{"formula": "ZrSnO3", "sg": "R-3", "xc": "r²SCAN", "D_calc [g/cm³]": 4.70, "atomization energy per atom [eV atom⁻¹]": 6.16}